First-principles data

At the ωB97M-V//ωB97X-D3(BJ) level, the dissociation of WF2(NH2)⁺ into WF2⁺ and NH2 in the gas phase (remark: not checked against measurements; a ground state's spin is unsure) shows a dissociation energy at 0 K of 4.63 eV.

According to ωB97M-V//ωB97X-D3(BJ), the gas-phase dissociation SnMe3Ph⁺ → SnMe2Ph⁺ + CH3 (remark: not checked against measurements) has a dissociation energy at 0 K of 0.66 eV.

At the ωB97M-V//ωB97X-D3(BJ) level, the gas-phase dissociation SnF3Cl⁺ → SnF2Cl + F⁺ (remark: not checked against measurements) shows a dissociation energy at 0 K of 9.54 eV.

At the ωB97M-V//ωB97X-D3(BJ) level, the breakup of the free negative ion RuI(CO)2⁻ into Ru(CO)2 and I⁻ fragments (remark: not checked against measurements; unsure, as CCSD(T) disagrees) shows a dissociation energy at 0 K of 2.49 eV.

At the ωB97M-V//ωB97X-D3(BJ) level, the gas-phase dissociation SnMe(NMe2)2⁺ → Sn(NMe2)2 + CH3⁺ (remark: not checked against measurements) shows a dissociation energy at 0 K of 4.63 eV.

At the ωB97M-V//ωB97X-D3(BJ) level, the gas-phase dissociation Te(iPr)2⁻ (in loosely held pieces) → Te(iPr)⁻ + iPr (remark: not checked against measurements; the ion is at best metastable) shows a dissociation energy at 0 K of 0.21 eV.

According to ωB97M-V//ωB97X-D3(BJ), the reaction RhO(OH)⁺(g) → RhO(g) + OH⁺(g) (remark: not checked against measurements) has a dissociation energy at 0 K of 6.59 eV.

At the ωB97M-V//ωB97X-D3(BJ) level, the splitting of gaseous BiS⁻ into a neutral bismuth atom and a singly charged sulfur anion (remark: not checked against measurements) shows a dissociation energy at 0 K of 2.79 eV.

According to ωB97M-V//ωB97X-D3(BJ), the gas-phase dissociation Si(NMe2)(OEt)⁺ → Si(NMe2)⁺ + OEt (remark: not checked against measurements; a structure keeps a stray imaginary mode) has a dissociation energy at 0 K of 2.80 eV.

According to ωB97M-V//ωB97X-D3(BJ), the gas-phase dissociation nBuNH2⁺ → CH3CH2CH2CHNH2 + H⁺ (parent molecule: butylamine) (remark: not checked against measurements) has a dissociation energy at 0 K of 8.77 eV.

At the ωB97M-V//ωB97X-D3(BJ) level, the reaction GeH2(OH)2⁺(g) → GeH2(OH)(g) + OH⁺(g) (remark: not checked against measurements) shows a dissociation energy at 0 K of 6.81 eV.

At the ωB97M-V//ωB97X-D3(BJ) level, the gas-phase dissociation GaMe2(CH2Ph)⁻ → GaMe(CH2Ph)⁻ + CH3 (remark: not checked against measurements) shows a dissociation energy at 0 K of 1.99 eV.

According to ωB97M-V//ωB97X-D3(BJ), the gas-phase dissociation SbF2⁻ → SbF⁻ + F (remark: not checked against measurements) has a dissociation energy at 0 K of 4.60 eV.

According to ωB97M-V//ωB97X-D3(BJ), the dissociation of gaseous SnH2(NH2)2⁻ into SnH2(NH2)⁻ and NH2 (remark: not checked against measurements; the ion is at best metastable) has a dissociation energy at 0 K of 1.11 eV.

At the ωB97M-V//ωB97X-D3(BJ) level, the gas-phase dissociation nBuOH⁺ (rearranged) → CH3CH2CH2CHOH + H⁺ (parent molecule: 1-butanol) (remark: not checked against measurements) shows a dissociation energy at 0 K of 8.03 eV.

At the ωB97M-V//ωB97X-D3(BJ) level, the gas-phase dissociation Hacnac⁺ → CH3NHC(CH3)CHCO⁺ + CH3 (parent molecule: 4-methylamino-3-penten-2-one) (remark: not checked against measurements) shows a dissociation energy at 0 K of 1.50 eV.

At the ωB97M-V//ωB97X-D3(BJ) level, the reaction ReO2H⁺(g) → ReO2(g) + H⁺(g) (remark: not checked against measurements) shows a dissociation energy at 0 K of 7.29 eV.

At the ωB97M-V//ωB97X-D3(BJ) level, the gas-phase dissociation GaF2I⁻ → GaFI⁻ + F (remark: not checked against measurements) shows a dissociation energy at 0 K of 3.87 eV.

At the ωB97M-V//ωB97X-D3(BJ) level, the gas-phase dissociation SiCl2(NHMe2)⁺ → SiCl2⁺ + HNMe2 (remark: not checked against measurements) shows a dissociation energy at 0 K of 3.23 eV.

According to ωB97M-V//ωB97X-D3(BJ), the gas-phase dissociation GeMe2(vinyl)⁺ → GeMe(vinyl)⁺ + CH3 (remark: not checked against measurements) has a dissociation energy at 0 K of 3.60 eV.

According to ωB97M-V//ωB97X-D3(BJ), the gas-phase dissociation InH2(OH)⁻ → InH2⁻ + OH (remark: not checked against measurements) has a dissociation energy at 0 K of 3.13 eV.

According to ωB97M-V//ωB97X-D3(BJ), the AsBr⁻ + H dissociation channel of isolated AsHBr⁻ (remark: not checked against measurements) has a dissociation energy at 0 K of 2.96 eV.

At the ωB97M-V//ωB97X-D3(BJ) level, the gas-phase dissociation AlH2Ph⁻ → AlHPh⁻ + H (remark: not checked against measurements) shows a dissociation energy at 0 K of 2.75 eV.

At the ωB97M-V//ωB97X-D3(BJ) level, the Ga(PH3)⁻ + Cl dissociation channel of isolated GaCl(PH3)⁻ (remark: not checked against measurements) shows a dissociation energy at 0 K of 4.67 eV.

According to ωB97M-V//ωB97X-D3(BJ), the gas-phase dissociation Al(OEt)3⁺ → Al(OEt)2 + OEt⁺ (rearranged) (remark: not checked against measurements) has a dissociation energy at 0 K of 1.91 eV.

At the ωB97M-V//ωB97X-D3(BJ) level, the MoCl⁻ + F dissociation channel of isolated MoFCl⁻ (remark: not checked against measurements; a ground state's spin is unsure) shows a dissociation energy at 0 K of 5.82 eV.

At the ωB97M-V//ωB97X-D3(BJ) level, the gas-phase dissociation BCl(PH3)⁻ (rearranged) → B(PH3)⁻ + Cl (remark: not checked against measurements) shows a dissociation energy at 0 K of 7.25 eV.

At the ωB97M-V//ωB97X-D3(BJ) level, the reaction MoF2(OH)⁺(g) → MoF(OH)(g) + F⁺(g) (remark: not checked against measurements) shows a dissociation energy at 0 K of 14.26 eV.

According to ωB97M-V//ωB97X-D3(BJ), the gas-phase dissociation MoO2(acac)⁺ → MoO2 + acac⁺ (rearranged) (acac: acetylacetonato) (remark: not checked against measurements) has a dissociation energy at 0 K of 6.25 eV.

At the ωB97M-V//ωB97X-D3(BJ) level, the gas-phase dissociation TiF2(NH2)⁻ → TiF2⁻ + NH2 (remark: not checked against measurements; a ground state's spin is unsure; spin-contaminated) shows a dissociation energy at 0 K of 3.53 eV.

According to ωB97M-V//ωB97X-D3(BJ), the gas-phase dissociation In(hmds)⁻ → In + hmds⁻ (hmds: bis(trimethylsilyl)amido) (remark: not checked against measurements) has a dissociation energy at 0 K of 1.22 eV.

At the ωB97M-V//ωB97X-D3(BJ) level, the breakup of the free negative ion SOCl2⁻ into SOCl and Cl⁻ fragments (remark: not checked against measurements) shows a dissociation energy at 0 K of 1.02 eV.